Calculated properties

formula & symmetry & case & method & remark & result & measured \\
\hline
rhombohedral Ba₉K₉Sb₈Te & R3m, No. 160 & close pair & HSE06 & doubtful: it includes the strain energy of another functional's geometry & E_int of the pair (< 0 for attraction) 0.050 eV & - \\
orthorhombic bismuth orthophosphate (BiPO₄) & Cmcm, No. 63 & selenium on the oxygen site (site 2 of 2), 3.12% Se & r2SCANh+SOC & - & calculated maximum gap around the Fermi energy 3.911 eV; calculated HOMO-LUMO gap 3.911 eV & undoped BiPO4 (phase not stated): band gap = 4.2 eV (approximate value) \\
cubic perovskite NbBaO₃ & Pm-3m, No. 221 & aluminum on the niobium site, 1 in 7 & r2SCAN & - & density of states N(E) averaged over approximately E_F ± 0.4 eV 0.218 states/eV per atom & - \\
orthorhombic AlGa₅Mn₆ & Cmmm, No. 65 & (010)-oriented surface, 17.1 Å film & PBEsol & - & vacuum work function 4.58 eV & - \\
TiTa2Ru5Al2 & P4/mmm & (110) surface, 8.7 Å film & PBEsol & - & density of states N(E) averaged over approximately E_F ± 0.2 eV 0.706 states/eV per atom & - \\
trigonal V₂Mo₂S₃Te₅ & P3m1, No. 156 & neutral sulfur vacancy (site 2 of 3), 36-atom cell & r2SCAN & - & density of states N(E) averaged over approximately E_F ± 0.4 eV 0.187 states/eV per atom; electron spin polarization in an energy window around E_F 4.68 %; total magnetic moment per cell 7.889 Bohr magnetons; maximum spin magnetic moment on a single atom 1.716 Bohr magnetons & - \\
cubic K₃TeH & Pm-3m, No. 221 & bismuth on the tellurium site, 1 in 8 & r2SCAN & doubtful: differences from other cells or methods may come from unequal k-meshes, smearings or other settings & maximum spin magnetic moment on a single atom 0.633 Bohr magnetons & - \\
monoclinic Ga₄In₂As₅Sb & C2, No. 5 & phosphorus on the arsenic site (site 1 of 3), 1 in 10 & HSE06 & doubtful: it includes the strain energy of another functional's geometry & substitution energy 0.10 eV & - \\
cubic AuTi₃H₃ & Pm-3n, No. 223 & gallium on the gold site, 1 in 4 & PBEsol & - & density of states N(E) averaged over approximately E_F ± 0.4 eV 0.577 states/eV per atom & - \\
monoclinic HgSn₂MgSe₄ & P2/m, No. 10 & neutral tin vacancy (site 1 of 2), 32-atom cell & r2SCAN & - & mean outward relaxation of the nearest neighbours around the defect 0.082 angstrom; largest displacement magnitude among host-lattice atoms 0.258 angstrom & - \\
orthorhombic Ir₃AgLa₂Ge₄ & C222, No. 21 & neutral germanium-on-iridium antisite (4-fold site), 30-atom cell, from the pure elements & HSE06 & doubtful: it includes the strain energy of another functional's geometry & E_form 0.10 eV & - \\
Y2LuScO6 & P-6m2 & (11-20) surface, 3.6 Å film & r2SCAN & - & E_vac − E_CBM 1.82 eV & - \\
Pb2CdSn3S6 & P-1 & neutral Sn interstitial, 36-atom cell, from the pure elements & N12 & doubtful: it includes the strain energy of another functional's geometry & E_form 2.53 eV & - \\
tetragonal SnAu₂Y₂ & P4₂/mnm, No. 136 & (101)-oriented surface, 10.7 Å film & HSE03 & doubtful: it includes the strain energy of another functional's geometry & surface energy 1.00 J/m^2 & - \\
orthorhombic BiIn₃Au₁₂ & Amm2, No. 38 & neutral indium vacancy (site 2 of 2), 32-atom cell, from the pure elements & HSE06 & doubtful: it includes the strain energy of another functional's geometry & E_form 1.45 eV & - \\
monoclinic Ga₈Te₃Se₅ & Cm, No. 8 & freestanding sheet, 1 layer & rVV10 & doubtful & E_vac − E_CBM 4.53 eV & - \\
cubic Fe₂HfGe & Fm-3m, No. 225 & - & HSE06 & - & calculated E_gap 1.73 eV & - \\
monoclinic Pb₈Se₃Te₂S₃ & P2/m, No. 10 & - & HSE06 & - & calculated E_gap 0.63 eV & - \\
cubic PdScLiGe & F-43m, No. 216 & - & r2SCAN+rVV10 & - & heat of formation -0.82 eV/atom & - \\
cubic Co₇Ti₄Ge₆ & Im-3m, No. 229 & hafnium on the titanium site, 1 in 8 & r2SCAN & - & density of states N(E) averaged over approximately E_F ± 0.4 eV 0.697 states/eV per atom & - \\
cubic PtCa₃Sr & Pm-3m, No. 221 & neutral strontium vacancy, 40-atom cell & HSE06 & - & density of states N(E) averaged over approximately E_F ± 0.4 eV 0.571 states/eV per atom & - \\
Mg6ZnInGa & P-62c & - & SevenNet-0 (machine-learned potential) & - & polycrystalline shear wave velocity 1.622 km s⁻¹; Debye temperature from elastic constants 197.6 K & - \\
Hf5In3 & Cmmm & neutral In vacancy (next to 10 Hf and 2 In), 32-atom cell & PBEsol & - & density of states N(E) averaged over approximately E_F ± 0.4 eV 0.848 states/eV per atom & - \\
La2GaN3 & C2/c & (001) surface, 17.8 Å film & HISS & - & IP 4.73 eV & - \\